First-principles data

Al at the Σ5 (001) twist grain boundary in bcc Mo, one solute atom per 0.99 nm² by RPBE (remark: only its sign in r2SCAN was checked against measurements) -> Rice-Wang change in cleavage work per impurity atom (negative when embrittling), impurity left in place on cleavage -0.71 eV
interstitial O at the coincidence interface of tetragonal MoSi2(110) with β-Si3N4(0001), Γ = 1/0.53 atoms/nm², 3:1 interface supercell, twisted by 29.9°, Si₃N₄ lattice strained 3.1% and 2.8% by PBEsol (remark: the same calculation in r2SCAN missed its lab check; an idealized interface, with no sites tried inside the Si3N4; the fracture surfaces are metastable; includes a transfer of charge that parted faces wouldn't have) -> Rice-Wang change in cleavage work per impurity atom (negative when embrittling), impurity left on the Si₃N₄ side of the cleaved interface 2.01 eV
Si-for-Sc substitution at the Σ3 (112)[1-10] STGB of L1_2 Al₃Sc, solute coverage of one atom per 1.64 nm² by r2SCAN (remark: not checked against measurements; the host has moments that may be an artifact; the cut leaves faces that lie above the crystal's plain ones) -> Rice-Wang change in work of separation per solute atom, solute at its most stable site on either fracture surface (negative if embrittling) -1.04 eV, change in work of separation per unit area (solute at its most stable site on either fracture surface) -0.10 J m-2, ΔE_seg,surf vs substitutional site in bulk Al₃Sc, most stable site on either fracture surface, negative if bound -3.22 eV
B at the (21-31) TB in hcp Ru, solute coverage of one atom per 0.93 nm² by PBEsol (remark: only its sign in r2SCAN was checked against measurements) -> Rice-Wang change in work of separation per solute atom, solute at its most stable site on either fracture surface (negative if embrittling) 0.61 eV
F at the coincidence interface between Rh(111) and bilayer graphene, one solute atom per 0.81 nm², matched at 13:16 surface cells, rotated by 13.9°, graphene strained by -1.6% and -1.6% by RPBE+D4 (remark: the same calculation in r2SCAN missed its lab check; an idealized interface, with no sites tried inside the graphene) -> free-surface minus interface segregation energy per solute atom (Rice-Wang, negative = embrittling), with the solute on the Rh fracture surface -0.96 eV
Sc at the Σ5 (310)[001] symmetric tilt grain boundary in fcc Cu, one solute atom per 0.81 nm² by r2SCAN (remark: only its sign was checked against measurements) -> Rice-Wang change in work of separation per solute atom, solute at its most stable site on either fracture surface (negative if embrittling) 0.73 eV, change in work of separation per unit area (solute at its most stable site on either fracture surface) 0.14 J m-2
S at the coincidence interface of Cu(111) with N-terminated TiN(111), one solute atom per 0.66 nm², matched at 4:3 surface cells, rotated by 30°, TiN strained by -2.4% and -2.4% by RPBE (remark: the same calculation in r2SCAN missed its lab check; an idealized interface, with no sites tried inside the TiN) -> free-surface minus interface segregation energy per solute atom (Rice-Wang, negative = embrittling), with the solute on the Cu fracture surface -1.87 eV
Si occupying Sc sites at the coincidence-lattice interface of Al₃Sc(111) against Ta-terminated TaN(0001) (WC structure), Γ = 1/0.87 atoms/nm², 1:4 interface supercell, twisted by 0°, TaN lattice strained -1.6% and -1.6% by RPBE (remark: the same calculation in r2SCAN missed its lab check; an idealized interface, with no sites tried inside the TaN; the conductor would break within itself first) -> Rice-Wang change in cleavage work per impurity atom (negative when embrittling), impurity left on the TaN side of the cleaved interface -0.28 eV
Co at the coincidence interface between Ru(0001) and bilayer graphene, one solute atom per 0.82 nm², matched at 13:16 surface cells, rotated by 13.9°, graphene strained by -1% and -1% by r2SCAN+rVV10 (remark: the same calculation in r2SCAN missed its lab check; an idealized interface, with no sites tried inside the graphene) -> free-surface minus interface segregation energy per solute atom (Rice-Wang, negative = embrittling), with the solute on the Ru fracture surface 0.09 eV, solute-induced change in work of separation, with the solute on the Ru side after fracture 0.02 J m-2
Al replacing Ni at the (011) twin boundary in NiSi with the MnP structure, solute coverage of one atom per 0.66 nm² by RPBE (remark: not checked against measurements) -> Rice-Wang change in cleavage work per impurity atom (negative when embrittling), impurity left in place on cleavage -0.56 eV
N at the coincidence interface of Ru(0001) with Ti-terminated TiN(111), one solute atom per 1.01 nm², matched at 16:13 surface cells, rotated by 13.9°, TiN strained by 0.3% and 0.3% by RPBE (remark: the same calculation in r2SCAN missed its lab check; an idealized interface, with no sites tried inside the TiN; the conductor would break within itself first) -> Rice-Wang change in cleavage work per impurity atom (negative when embrittling), impurity left on the TiN side of the cleaved interface -1.59 eV
S substituting for Si at the coincidence interface of Si-terminated CoSi2(111) with bcc Ta(110), solute coverage 1 atom per 1.22 nm², 5:8 coincidence cell, 24.7° rotation, Ta strained 0.5% and -1.5% by PBEsol (remark: the same calculation in r2SCAN missed its lab check; an idealized interface, with no sites tried inside the Ta; the conductor would break within itself first) -> free-surface minus interface segregation energy per solute atom (Rice-Wang, negative = embrittling), with the solute on the Ta fracture surface -1.70 eV
C at the fcc Ir Σ5 (210)[001] symmetric tilt GB, solute coverage of one atom per 0.83 nm² by PBEsol (remark: only its sign in r2SCAN was checked against measurements; the fracture surfaces are metastable) -> Rice-Wang change in work of separation per solute atom, solute at its most stable site on either fracture surface (negative if embrittling) -1.13 eV
Ti substituting for Ni at the Σ9 (221)[1-10] symmetric tilt grain boundary in CsCl-type NiAl, one solute atom per 0.74 nm² by r2SCAN (remark: not checked against measurements; the cut leaves faces that lie above the crystal's plain ones) -> Rice-Wang change in work of separation per solute atom, solute at its most stable site on either fracture surface (negative if embrittling) -0.90 eV, change in work of separation per unit area (solute at its most stable site on either fracture surface) -0.20 J m-2, ΔE_seg,surf vs substitutional site in bulk NiAl, most stable site on either fracture surface, negative if bound -2.14 eV
Co substituting for Mo at the (112)[1-10] symmetric tilt grain boundary in C11b MoSi2, one solute atom per 0.82 nm² by RPBE (remark: not checked against measurements) -> Rice-Wang change in work of separation per solute atom, solute at its most stable site on either fracture surface (negative if embrittling) -1.33 eV
Sn_Co at the Σ11 (113)[1-10] symmetric tilt grain boundary in CaF2-type CoSi₂, solute coverage of one atom per 0.94 nm² by PBEsol (remark: not checked against measurements; the fracture surfaces are metastable) -> Rice-Wang change in cleavage work per impurity atom (negative when embrittling), impurity left in place on cleavage -2.84 eV
Ti substituting for Al at the Σ3 (111)[1-10] symmetric tilt grain boundary in IrAl with the CsCl structure, solute coverage of one atom per 0.62 nm² by PBEsol (remark: not checked against measurements; the fracture surfaces are metastable) -> Rice-Wang change in cleavage work per impurity atom (negative when embrittling), impurity left in place on cleavage 0.79 eV
interstitial F at the Σ5 (310)[001] symmetric tilt grain boundary in θ-CuAl2, solute coverage of one atom per 0.91 nm² by RPBE (remark: not checked against measurements) -> Rice-Wang change in work of separation per solute atom, solute at its most stable site on either fracture surface (negative if embrittling) -1.50 eV
tantalum at the coincidence-lattice interface between the (110) face of Mo and the (0001) face of Ru, solute coverage 1 atom per 1.05 nm², 15:16 coincidence cell, 24.7° rotation, Ru strained 3% and 0.9% by RPBE (remark: the same calculation in r2SCAN missed its lab check; an idealized interface, with no sites tried inside the Ru) -> free-surface minus interface segregation energy per solute atom (Rice-Wang, negative = embrittling), with the solute on the Ru fracture surface 0.99 eV
Bi at the coincidence interface between Cu(111) and bilayer graphene, one solute atom per 0.66 nm², matched at 12:13 surface cells, rotated by 16.1°, graphene strained by -1.5% and -1.5% by RPBE+D4 (remark: the same calculation in r2SCAN missed its lab check; an idealized interface, with no sites tried inside the graphene) -> Rice–Wang ΔW_sep per solute atom (solute on the graphene fracture surface, < 0 if embrittling) 3.00 eV
C at the Mo/SiO₂ coincidence phase boundary, (110) plane of Mo against the O-terminated (0001) plane of α-quartz SiO₂, Γ = 1/1.19 atoms/nm², 17:6 interface supercell, twisted by 4.7°, SiO₂ lattice strained -0.9% and -4.3% by RPBE (remark: the same calculation in r2SCAN missed its lab check; an idealized interface, with no sites tried inside the SiO2; the partner has distorted; the conductor would break within itself first; the fracture surfaces are metastable; the bare oxygen-rich face may have a lower form) -> free-surface minus interface segregation energy per solute atom (Rice-Wang, negative = embrittling), with the solute on the Mo fracture surface -0.17 eV
aluminum segregated at the Mo(110)∥TiN(001) coincidence interface, Γ = 1/0.84 atoms/nm², 12:10 interface supercell, twisted by 26.2°, TiN lattice strained -1.9% and -4.1% by PBEsol (remark: the same calculation in r2SCAN missed its lab check; an idealized interface, with no sites tried inside the TiN; the fracture surfaces are metastable) -> free-surface minus interface segregation energy per solute atom (Rice-Wang, negative = embrittling), with the solute on the Mo fracture surface -1.05 eV
S replacing Si at the coincidence-lattice interface between Si-terminated CoSi₂(111) and Ta-terminated TaN(0001) in the WC structure, Γ = 1/0.86 atoms/nm², 7:12 interface supercell, twisted by 10.9°, TaN lattice strained -2.2% and -2.2% by r2SCAN (remark: this method missed its lab check; an idealized interface, with no sites tried inside the TaN; the conductor would break within itself first) -> Rice-Wang change in cleavage work per impurity atom (negative when embrittling), impurity left on the CoSi₂ side of the cleaved interface -0.97 eV, segregation-induced change in W_sep per unit area (solute staying on the CoSi₂ fracture surface) -0.18 J m-2
tin at the coincidence-lattice interface between the (111) face of Cu and the (0001) face of Ru, solute coverage 1 atom per 0.72 nm², 13:12 coincidence cell, 16.1° rotation, Ru strained -2.7% and -2.7% by r2SCAN (remark: this method missed its lab check; an idealized interface, with no sites tried inside the Ru; the conductor would break within itself first) -> free-surface minus interface segregation energy per solute atom (Rice-Wang, negative = embrittling), with the solute on the Cu fracture surface -1.10 eV, solute-induced change in work of separation, with the solute on the Cu side after fracture -0.24 J m-2